DFT results

Compound & Functional & Remark & Result \\
\hline
TiS3(001) (P2_1/m)/SrO(100) (Fm-3m) & r2SCAN+rVV10 & - & separation work 0.428 J m⁻²; minimum interfacial distance 3.31 angstrom; interface dipole barrier 0.972 eV \\
P63mc MoN(10-10) on P42/nmc HfO2(001) & r2SCAN+rVV10 & this method failed a lab check: work of separation & separation work 2.57 J m⁻² \\
Ag(111) (Fm-3m)/CaMg2As2(0001) (P-3m1) & r2SCAN+rVV10 & this method failed a lab check: work of separation & separation work 1.10 J m⁻² \\
RbLuO2(0001) (R-3m)/Cu2O(111) (Pn-3m) & r2SCAN+rVV10 & - & separation work 0.393 J m⁻²; minimum interfacial distance 3.02 angstrom; interface dipole barrier -2.81 eV \\
YSi2(103) (I4_1/amd)/ZrSiO4(110) (I4_1/amd) & r2SCAN+rVV10 & this method failed a lab check: work of separation & separation work 0.744 J m⁻² \\
FeSe2(101) (Pnnm)/CsPbBr3(010) (Pnma) & r2SCAN+rVV10 & - & separation work 0.508 J m⁻²; minimum interfacial distance 2.65 angstrom; interface dipole barrier -0.00322 eV \\
LiPb(11-20) (R-3m)/Ru(0001) (P6_3/mmc) & r2SCAN+rVV10 & - & separation work 2.52 J m⁻²; minimum interfacial distance 2.65 angstrom; Φ(LiPb) − Φ(Ru) -1.28 eV \\
TiO2(100) (P4_2/mnm)/Si2CN4(100) (Aea2) & r2SCAN+rVV10 & - & separation work 1.58 J m⁻²; minimum interfacial distance 1.66 angstrom; interface dipole barrier -0.284 eV \\
ScPt3(111) (Pm-3m)/AlAsO4(0001) (P3_121) & r2SCAN+rVV10 & this method failed a lab check: work of separation & separation work 1.32 J m⁻² \\
TiAl(101) (P4/mmm)/TiAl3(112) (I4/mmm) & r2SCAN+rVV10 & - & separation work 3.85 J m⁻²; minimum interfacial distance 2.72 angstrom; Φ(TiAl) − Φ(TiAl3) 0.134 eV \\
Rh2P(110) (Fm-3m)/Cu2SnS3(010) (Cc) & r2SCAN+rVV10 & this method failed a lab check: work of separation & separation work 1.94 J m⁻² \\
F-43m BN(110) on Cmcm Ca3VN3(100), fit 2 & r2SCAN+rVV10 & - & separation work 0.464 J m⁻²; minimum interfacial distance 2.71 angstrom; interface dipole barrier 1.50 eV \\
ZrO2(111) (Fm-3m)/GaN(10-10) (P6_3mc) & r2SCAN+rVV10 & - & separation work 1.58 J m⁻²; minimum interfacial distance 1.93 angstrom; interface dipole barrier -0.163 eV \\
LiCl(100) (Fm-3m)/BiVO4(010) (C2/c) & r2SCAN+rVV10 & - & separation work 0.693 J m⁻²; minimum interfacial distance 2.02 angstrom; interface dipole barrier -0.115 eV \\
Ti(0001) (P6_3/mmc)/Rb2PbCl6(111) (Fm-3m) & r2SCAN+rVV10 & this method failed a lab check: work of separation & separation work 2.98 J m⁻² \\
Zn(0001) (P6_3/mmc)/Ar(111) (Fm-3m) & r2SCAN+rVV10 & this method failed a lab check: work of separation & separation work 0.154 J m⁻² \\
La(0001) (P6_3/mmc)/NbN(100) (Fm-3m) & r2SCAN+rVV10 & - & separation work 2.12 J m⁻²; minimum interfacial distance 2.51 angstrom; Φ(La) − Φ(NbN) 0.314 eV \\
Fm-3m TaN(100) on Fm-3m Cu(100), fit 4 & r2SCAN+rVV10 & - & separation work 2.27 J m⁻²; minimum interfacial distance 2.07 angstrom; Φ(TaN) − Φ(Cu) -1.41 eV \\
P31c Si3N4(10-10) on P63/mmc AgCoO2(0001), fit 2 & r2SCAN+rVV10 & - & separation work 1.72 J m⁻²; minimum interfacial distance 2.07 angstrom; interface dipole barrier 0.745 eV \\
AlTi4N3(0001) (P6_3/mmc)/ZnTe(100) (F-43m) & r2SCAN+rVV10 & this method failed a lab check: work of separation & separation work 2.23 J m⁻² \\
R-3m Sb2Te3(0001) on Fm-3m ThO2(111) & r2SCAN+rVV10 & - & separation work 0.328 J m⁻²; minimum interfacial distance 3.08 angstrom; interface dipole barrier 0.101 eV \\
MgTe2(110) (Pa-3)/Sb2Se3(100) (Pnma) & r2SCAN+rVV10 & - & separation work 0.305 J m⁻²; minimum interfacial distance 2.72 angstrom; interface dipole barrier 0.310 eV \\
P63/mmc MoSe2(0001) on Pbcn CaB2O4(001) & r2SCAN+rVV10 & - & separation work 0.293 J m⁻²; minimum interfacial distance 3.05 angstrom; interface dipole barrier -0.0259 eV \\
MoO2(100) (P4_2/mnm)/Ta2O5(100) (C2/c), fit 2 & r2SCAN+rVV10 & this method failed a lab check: work of separation & separation work 2.60 J m⁻² \\